DFT results

| Formula | Symmetry | Case | Theory | Remark | Result |
|---|---|---|---|---|---|
| hexagonal As1 C2 Sn1 Ta4 | No. 187 | - | r2SCAN | - | heat of formation -0.55 eV per atom |
| orthorhombic Ba2 Co1 Fe1 Mn2 P4 | No. 21 | - | HSEsol+SOC | - | electronic density of states near the Fermi level (within about 0.2 eV) 0.405 states/eV per atom |
| tetragonal Ga1 In1 Mg1 Te4 | No. 82 | - | M05-2X | - | theoretical lowest direct bandgap 4.333 eV |
| hexagonal close-packed iridium | - | (112̄0) biaxial strain, ε = +1.2% | r2SCAN | - | lowest Γ-point phonon frequency excluding acoustic modes (imaginary reported as negative) 116.9 cm⁻¹ |
| GaAl4N5 | I4/m | +0.5% uniaxial strain along [001] | r2SCAN | - | a-axis length 6.437 angstrom; unit-cell edge length c 4.093 angstrom; density 4.850 g cm⁻³; mean nearest-neighbour distance 2.009 angstrom; minimum first-shell distance around N 2.000 angstrom; maximum first-shell N–neighbour separation r_max 2.078 angstrom |
| tetragonal ordered Hf₀.₅Zr₀.₅O₂ | No. 88 | - | PET-OMAD-S (machine-learned potential) | - | Debye temperature derived from elastic moduli 451.5 K |
| tetragonal Be2 Ge1 P4 Si1 | No. 82 | - | r2SCAN+rVV10 | - | mean atomic volume 17.0 Å^3/atom |
| SnGe5 | P3m1 | - | LDA | - | heat of formation 0.04 eV per atom |
| tetragonal Bi1 Br2 Ca1 Cl1 Pb2 | No. 123 | - | LDA | - | C33 81.79 GPa; C44 8.71 GPa; isotropic Poisson ratio (VRH) 0.338; longitudinal sound speed in the polycrystalline material 2.960 km/s; polycrystalline transverse sound velocity 1.464 km/s; Debye temperature derived from elastic moduli 153.5 K |
| cubic Be3 Hg1 S4 | No. 215 | - | r2SCAN | - | heat of formation -0.86 eV per atom |
| TeS2 | R-3m | - | vdW-DF3-opt2 | without LO-TO splitting | highest-frequency Γ mode without LO–TO splitting 293 cm⁻¹ |
| cubic Ga1 Nb1 Pt1 | No. 216 | - | PBEsol | - | bulk elastic modulus 184 GPa |
| tetragonal Ba1 Cu1 La1 S4 | No. 107 | - | HSE06 | - | mean atomic volume 22.3 Å^3/atom |
| monoclinic I3 Te1 | No. 8 | cell parameters taken from TeBr₃ | r2SCAN+D3(BJ) | - | lowest Γ-point phonon frequency excluding acoustic modes (imaginary reported as negative) 37.09 cm⁻¹ |
| tetragonal Al1 Cu6 Rh1 | No. 123 | - | PBEsol | - | lowest Γ-point phonon frequency excluding acoustic modes (imaginary reported as negative) 130.1 cm⁻¹; phonon resistivity ρph perpendicular to c at T = 300 K 6.138 μΩ cm; phonon-limited electrical resistivity ρc at 300 K 7.216 μΩ cm; e-ph coupling constant 0.128; mean free path of electrons at 300 K 23.08 nm |
| triclinic Cs1 Ga1 Ge1 S3 Se1 | No. 1 | - | PET-OMat-S+D3(BJ) (machine-learned potential) | - | isotropic shear modulus μ (Hill approximation) 12.79 GPa; Young's modulus E in the Hill approximation 32.73 GPa; isotropic Poisson ratio (VRH) 0.279; longitudinal sound speed in the polycrystalline material 3.385 km/s; polycrystalline transverse sound velocity 1.873 km/s; Debye temperature derived from elastic moduli 201.5 K |